r2SCAN run on Ti4N5 [I4/m, tetragonal], technetium dissolved at low concentration finished: Ti-site substitutional solution enthalpy of Tc = -0.58 eV, solution energy of Tc on the Ti site at saturation = -0.27 eV, Tc_Ti defect relaxation volume ΔV_rel = 0.1 Å3